Calculated properties

We ran PET-OMAD-S (machine-learned potential) on the Au-Pd compound Au3Pd7 [C2/m] and found that its lowest zone-center optical phonon frequency (negative if imaginary) is 64.85 cm-1.
We ran PET-OMat-S (machine-learned potential) on manganese cobalt gallium silicide (Mn4Co2GaSi) [P-4m2] and found that its lowest zone-center optical phonon frequency (negative if imaginary) is 147.6 cm-1.
When LaCoAuGa2 [P4/nmm] is calculated with MACE-MPA-0 (machine-learned potential), the lowest zone-center optical phonon frequency (negative if imaginary) is -69.69 cm-1.
When AsC2HgNb4 [P-6m2] is calculated with PET-OMAD-S (machine-learned potential), the lowest zone-center optical phonon frequency (negative if imaginary) is 63.97 cm-1.
We ran PBEsol+D3 on Cs3FH2 [Immm] and found that its lowest zone-center optical phonon frequency (negative if imaginary) is 39.30 cm-1.
We ran MACE-MPA-0 (machine-learned potential) on aluminum tantalum carbide (AlTa3C4) [C2/m] and found that its lowest zone-center optical phonon frequency (negative if imaginary) is 96.31 cm-1.
We ran GGA-PBEsol on VNi7 [Fm-3m] and found that its lowest zone-center optical phonon frequency (negative if imaginary) is 113.0 cm-1.
We ran r²SCAN on C4H7I2NTe2 [Cc] and found that its lowest zone-center optical phonon frequency (negative if imaginary) is 28.49 cm-1, its average high-frequency dielectric constant is 4.497 and its isotropically averaged refractive index n(λ → ∞) is 2.121.
We ran rVV10 on C24H15F6O8NS8 [P-1] and found that its lowest zone-center optical phonon frequency (negative if imaginary) is -926.6 cm-1.
We ran HISS on HfTiSi [P4/nmm] and found that its lowest zone-center optical phonon frequency (negative if imaginary) is 65.89 cm-1.
When hafnium zirconium chromium nitride (Hf2ZrCrN4) [Pmmm] is calculated with HSE12s, the lowest zone-center optical phonon frequency (negative if imaginary) is 120.1 cm-1.
We ran DFT-LDA on CoAl2 [Fm-3m] and found that its lowest zone-center optical phonon frequency (negative if imaginary) is 287.6 cm-1.
When BiPRb2Sn2 [P3m1] is calculated with GGA-PBEsol, the lowest zone-center optical phonon frequency (negative if imaginary) is 33.89 cm-1.
When scandium rhodium hydride (ScRhH6) [R-3m] is calculated with GGA-PBEsol, the lowest zone-center optical phonon frequency (negative if imaginary) is 43.00 cm-1.
We ran rVV10 on C9H11NO3 [P1] (at 1 GPa) and found that its lowest zone-center optical phonon frequency (negative if imaginary) is 83.63 cm-1.
We ran GGA-PBEsol on calcium mercury arsenide (Ca3Hg2As4) [C2/m] and found that its lowest zone-center optical phonon frequency (negative if imaginary) is 45.63 cm-1.